Calculated properties

r²SCAN+rVV10//rev-vdW-DF2 run on elementary step Ir(CH2CHCH2)(CO)3* → Ir(CH2CHCH2)(CO)2* + CO* on Ir(111) in the presence of 5.6 preadsorbed CO per nm², A = 1.61 nm² (remark: the same calculation in rev-vdW-DF2 missed its lab check on clean surfaces' barriers; a bond is so stretched that an adsorbate may be little more than its pieces; a ligand is bound by another atom than usual; an adsorbed state may be short-lived; the barrier may be far too high, as the path may not begin at the reactant's lowest pose) finished: activation energy (E_a) relative to the adsorbed reactant state = 0.85 eV
RPBE//r²SCAN+rVV10 run on α-AlF3(01-12) at its sixfold site, reaction Al(NMe2)2* + F* → Al vacancy + AlF(NMe2)2(g) at a top Al atom (originally bonded to 6 F), 1.92 nm² cell (remark: not checked against measurements; a state may be metastable) finished: E_des of the etch product = 1.50 eV
r²SCAN+rVV10 run on La+V co-substituted ZrO2 with the tetragonal P42/nmc structure (cation-site fractions: 3.12% La, 3.12% V), unstressed, disorder represented by a single Zr30LaVO64 quasirandom cell (remark: not checked against measurements) finished: Hill bulk modulus, B_H = 186 GPa, VRH shear modulus = 63 GPa
G0W0@ωB97X-D3(BJ)//ωB97X-D3(BJ) run on gaseous ZnEt(OtBu), name: (tert-butoxo)(ethyl)zinc (remark: not checked against measurements) finished: binding energy of occupied level 14, counted from the highest, with levels of like energy grouped = 16.8 eV, binding energy of occupied level 15, counted from the highest, with levels of like energy grouped = 16.9 eV, binding energy of occupied level 16, counted from the highest, with levels of like energy grouped = 18.3 eV, binding energy of occupied level 17, counted from the highest, with levels of like energy grouped = 20.2 eV, binding energy of occupied level 18, counted from the highest, with levels of like energy grouped = 22.3 eV, binding energy of occupied level 19, counted from the highest, with levels of like energy grouped = 23.9 eV
harmonic transition-state theory on r²SCAN+rVV10//rev-vdW-DF2 run on dissociation of adsorbed Rh(CH2CHCH2)(CO)2 into adsorbed Rh(CH2CCH2)(CO)2 and adsorbed H on the Si-terminated (011) surface of MnP-type RhSi (b < a < c setting) precovered with 20.2 Rh per nm², A = 1.58 nm² (remark: the same calculation in rev-vdW-DF2 missed its lab check on clean surfaces' barriers; an adsorbed state may be short-lived; it may split as it lands; the surface itself rearranges; may be too fast, as any rise to the separated fragments isn't counted) finished: base-10 logarithm of the forward reaction rate constant in s⁻¹ at 200 °C = 4.0, base-10 logarithm of the forward reaction rate constant in s⁻¹ at 300 °C = 5.7, base-10 logarithm of the forward reaction rate constant in s⁻¹ at 400 °C = 6.9
PBEsol on rescaled r²SCAN geometries run on titanium (Ti) (P6_3/mmc, #194), isolated [0001] nanowire with a diameter of 0.44 nm, made, 4-atom repeat unit (remark: not checked against measurements) finished: formation energy per atom relative to the parent bulk crystal at 0 K = 2.366 eV atom⁻¹, excess energy per unit nominal surface area at 0 K = 2.44 J/m²
ωB97M(2) with measured sublimation enthalpies run on reaction MoH2Cp2(g) + 13 O2(g) → Mo(s) + 10 CO2(g) + 6 H2O(g) (remark: the same calculation in ωB97M-V missed its lab check) finished: reaction enthalpy at 298 K = -57.37 eV
PBEsol on HSE06 geometries run on alpha-gallium mononitride, substitutional Mn on the Ga site paired with substitutional S on the N site, charge +1, spin 2, about Cs symmetry, nucleus: Ga with 4 N at 1.92 to 1.97 Å, 2.87 Å from the atom with the most spin, mean of 2 alike finished: e²qQ/h for ⁶⁹Ga = -11.6 MHz, spin density integrated over the atom's Voronoi cell = 0.011 electrons
DFT (PBEsol) run on single Co adatom on the Ru(0001) surface whose outermost layer is one-quarter Ti (remark: not checked against measurements; the added element's arrangement is assumed) finished: lowest hopping diffusion barrier = 0.677 eV
HISS + one-dimensional multiphonon theory with HSE06 coupling run on 4H-SiC (P63mc), Al on Si's site next to interstitial F, on the hexagonal site of Si, net spin 1 μB at charge -1 and 0 μB at charge -2 (remark: one charge is never the lowest (negative U); the pair isn't bound at some charges; such values missed their lab check badly, and real capture can be far faster) finished: direct MPE electron capture cross section at 300 K (initial charge -1) = 2.3e-19 cm²
HSE06 hybrid DFT run on an O vacancy near the interface of GeO2 on Ge(111), 1.4 Å into the amorphous GeO2 from interface 1, at a site bonded to 2 Ge (remark: one site in one model; one charge is only metastable; this method missed its lab check; includes rebonding) finished: ΔQ = (Σ m_i ΔR_i²)^½ between charge states +2 and 0 = 22.6 amu^½ Å
RPBE//rev-vdW-DF2 run on atomic Cl adsorbed on Co/Si-terminated CoSi(100) precovered with 1.3 iPr-amd per nm², 1.56 nm² cell, iPr-amd: N,N'-diisopropylacetamidinate (remark: the same calculation in rev-vdW-DF2 missed its lab check on clean surfaces) finished: adsorbate binding energy (negative = attractive) = -2.94 eV